First-principles data

Within DD-RSH-CAM, V_C in 21R-silicon carbide (site 3a at 0 0 0.13) is found to have an E_c − ε(+2/+1) of 1.04 eV, an ε(+1/0) − E_v of 2.16 eV and an E_c − ε(+1/0) of 0.80 eV. Snᵢ in rutile stannic oxide was studied in hybrid DFT (HSE06) (remark: further charges may be stable), where its E_c − ε(+1/0) equals 0.03 eV.